| Formula | Case | Functional | Remark | Result |
|---|---|---|---|---|
| CH$_3$/Mo(110) with 2.3 acac nm⁻² preadsorbed | 1.75 nm² cell, acac: acetylacetonate | optB88-vdW//rev-vdW-DF2 | the same calculation in rev-vdW-DF2 missed its lab check on clean surfaces; the layer has a lower arrangement that the search missed | binding energy to the surface (negative if bound) -2.49 eV |
| Ni(iPr-dad)2 adsorbed on Al/Ni-terminated NiAl(110) precovered with 4.9 C2H5 per nm² | 1.64 nm² cell, iPr-dad: 1,4-diisopropyl-1,4-diazabutadiene | optB88-vdW//rev-vdW-DF2 | the same calculation in rev-vdW-DF2 missed its lab check on clean surfaces | binding energy to the surface (negative if bound) -1.16 eV; change in adsorbate binding energy from the clean surface (positive = weakened, negative = strengthened) 0.23 eV |
| O$_2$ on the hydroxylated (001) facet of monoclinic-phase ZrO$_2$ bearing 7.5 bridging OH nm⁻² | non-dissociative adsorption, θ = 0.93 nm⁻² | HSE06-D3//r2SCAN+rVV10 | not checked against measurements | ΔE$_{ads}$ (negative means binding) -0.14 eV |
| Cu(dmap)2 adsorbed on Al-terminated θ-CuAl2(001) precovered with 16.4 H per nm² | 1.83 nm² cell, dmap: 1-dimethylamino-2-propoxide | r2SCAN+rVV10//rev-vdW-DF2 | the same calculation in rev-vdW-DF2 missed its lab check on clean surfaces; the surface itself rearranges; a bond is so stretched that an adsorbate may be little more than its pieces; the layer rearranges into a higher form than its reference, and a lower one may exist; an adsorbed state may be short-lived; it may split as it lands; may include a further rebuilding of the surface | binding energy to the surface (negative if bound) -4.36 eV; change in adsorbate binding energy from the clean surface (positive = weakened, negative = strengthened) 0.70 eV |
| AlHI$_2$* on Al-terminated D0₂₃ (tI16) ZrAl$_3$(110) | - | r2SCAN+rVV10//rev-vdW-DF2 | the same calculation in rev-vdW-DF2 missed its lab check | binding energy to the surface (negative if bound) -2.75 eV; formation energy relative to Al(s), HI(g) and H$_2$(g) -4.20 eV |
| amorphous Ta$_2$O$_5$ bearing 4.7 OH per nm², with adsorbed WF$_6$ | non-dissociative adsorption, θ = 0.79 nm⁻² | HSE06-D3//r2SCAN+rVV10 | not checked against measurements; one small patch, and a learned potential made the glass; the surface is metastable, as it has a lower form | ΔE$_{ads}$ (negative means binding) -1.23 eV |
| WF$_6$ adsorbed on H-terminated Ge(111), with one H on each top Ge atom | non-dissociative adsorption, θ = 0.80 nm⁻² | r2SCAN+rVV10 | not checked against measurements; the gap nearly closes, so it's sensitive to the cell and method | ΔE$_{ads}$ (negative means binding) -0.25 eV |
| GaN(0001) with three F for every four top Ga atoms and adsorbed ZrCl$_4$ | non-dissociative adsorption, θ = 0.95 nm⁻² | HSE06-D3//r2SCAN+rVV10 | not checked against measurements; the slab has an unscreened polarization field; a bond of the surface opens | ΔE$_{ads}$ (negative means binding) -3.26 eV |
| CHCCHO/Rh(100) | - | rev-vdW-DF2 | this method missed its lab check | binding energy to the surface (negative if bound) -4.06 eV; energy of formation from CH$_4$(g), H$_2$O(g) and H$_2$(g) 2.87 eV |
| atomic I adsorbed on Si-terminated Mo3Si(110) precovered with 17.7 Mo per nm² | 1.35 nm² cell | rev-vdW-DF2 | this method missed its lab check on clean surfaces | binding energy to the surface (negative if bound) -4.34 eV; change in adsorbate binding energy from the clean surface (positive = weakened, negative = strengthened) -1.78 eV |
| HBr* on Si-terminated tetragonal MoSi$_2$(112) with Br* preadsorbed at 6.5 nm⁻² | periodic surface cell of 1.24 square nanometres | rev-vdW-DF2 | this method missed its lab check on clean surfaces; the surface itself rearranges; the layer has a lower arrangement that the search missed | binding energy to the surface (negative if bound) -0.23 eV; change in adsorbate binding energy from the clean surface (positive = weakened, negative = strengthened) 0.07 eV |
| atomic Cl adsorbed on Si-terminated CoSi2(111) precovered with 1.3 iPr-amd per nm² | 1.49 nm² cell, iPr-amd: N,N'-diisopropylacetamidinate | RPBE//rev-vdW-DF2 | the same calculation in rev-vdW-DF2 missed its lab check on clean surfaces | binding energy to the surface (negative if bound) -2.85 eV |
| Al(Me-amd)Cl$_2$/Ni$_2$Al$_3$(10-11) (Al-terminated) | Me-amd: N,N'-dimethylacetamidinate | optB88-vdW//rev-vdW-DF2 | the same calculation in rev-vdW-DF2 missed its lab check | binding energy to the surface (negative if bound) -2.84 eV; E$_{form}$ (ref. Al(s), CH$_4$(g), NH$_3$(g), HCl(g), H$_2$(g)) -2.25 eV |
| ZrCl$_4$ on fluorinated α-Al$_2$O$_3$(1-102) with a terminal F coverage of 8.2 nm⁻² and a bridging F coverage of 8.2 nm⁻² | non-dissociative adsorption, θ = 0.82 nm⁻² | RPBE-D3//r2SCAN+rVV10 | not checked against measurements; partly dissociated, with a bond stretched by over 18%; the surface is metastable, as it has a lower form; a bond of the surface opens | ΔE$_{ads}$ (negative means binding) -1.41 eV |
| adsorbed methanol (MeOH) on the bare (110) facet of GaP | non-dissociative adsorption, θ = 0.80 nm⁻² | r2SCAN+rVV10 | this method missed its lab check | ΔE$_{ads}$ (negative means binding) -1.14 eV |
| H$_2$ adsorbed on Al/Cu-terminated η2-CuAl (001) (b < c < a axis convention) | - | rev-vdW-DF2 | this method missed its lab check | binding energy to the surface (negative if bound) -0.05 eV |
| SiH$_3$Cl* on Si-terminated tetragonal WSi$_2$(112) with F* preadsorbed at 12.1 nm⁻² | periodic surface cell of 1.24 square nanometres | RPBE//rev-vdW-DF2 | the same calculation in rev-vdW-DF2 missed its lab check on clean surfaces; the surface itself rearranges; an adsorbed state may be short-lived; the layer has a lower arrangement that the search missed; the search may have missed a lower arrangement of the layer; may include a further rebuilding of the surface | binding energy to the surface (negative if bound) 0.16 eV; change in adsorbate binding energy from the clean surface (positive = weakened, negative = strengthened) 0.02 eV |
| O$_2$ on bare WC(0001) (W termination) | non-dissociative adsorption, θ = 1.14 nm⁻² | rev-vdW-DF2 | the same calculation in r2SCAN+rVV10 missed its lab check; at best metastable, as a reacted form is lower in r2SCAN+rVV10 | ΔE$_{ads}$ (negative means binding) -1.26 eV |
| CH$_3$CCC(CH$_3$)O adsorbed on (110)-oriented, Al/Rh-terminated RhAl after prior adsorption of 5.9 O atoms per nm² | periodic surface cell of 1.01 square nanometres | rev-vdW-DF2 | this method missed its lab check on clean surfaces; the surface itself rearranges | binding energy to the surface (negative if bound) -3.04 eV; change in adsorbate binding energy from the clean surface (positive = weakened, negative = strengthened) -0.24 eV |
| Si$_2$H$_6$ adsorbate on Co/Si-terminated CoSi(100) with a preadsorbed Me-amd density of 3.2 nm⁻² | 1.56 nm² cell, Me-amd: N,N'-dimethylacetamidinate | RPBE//rev-vdW-DF2 | the same calculation in rev-vdW-DF2 missed its lab check on clean surfaces; it may split as it lands; the layer has a lower arrangement that the search missed | binding energy to the surface (negative if bound) 1.02 eV |
| Ta(NtBu)(NEt2)3 adsorbed on hydroxylated bixbyite In2O3(111), with 3.4 bridging OH per nm² | coverage 0.56 per nm², intact | rev-vdW-DF2//r2SCAN+rVV10 | not checked against measurements | ΔE$_{ads}$ (negative means binding) -1.21 eV |
| O2 adsorbed on InP(100)-(2×2), ending in P dimers with one H each | coverage 0.72 per nm², intact | HSE06-D3//r2SCAN+rVV10 | not checked against measurements; a bond of the surface opens | ΔE$_{ads}$ (negative means binding) -1.14 eV |
| SiH$_3$Cl adsorbed on the PF$_3$-precovered Si-terminated NiSi$_2$(111) surface (1.7 PF$_3$/nm²) | periodic surface cell of 1.15 square nanometres | optB88-vdW//rev-vdW-DF2 | the same calculation in rev-vdW-DF2 missed its lab check on clean surfaces | binding energy to the surface (negative if bound) -0.42 eV; change in adsorbate binding energy from the clean surface (positive = weakened, negative = strengthened) -0.06 eV |
| acetylacetone (enol) adsorbed on hydroxylated tetragonal SrTiO3(001), SrO-ended, with 3.3 OH that bridge two Sr and 3.3 lattice OH per nm² | non-dissociative adsorption, θ = 0.83 nm⁻² | ωB97M-V//r2SCAN+rVV10 | not checked against measurements; the real surface's reconstruction is left out; the surface is metastable, as it has a lower form; at best metastable, as a reacted form is lower in r2SCAN+rVV10; a bond of the surface opens | ΔE$_{ads}$ (negative means binding) -1.40 eV |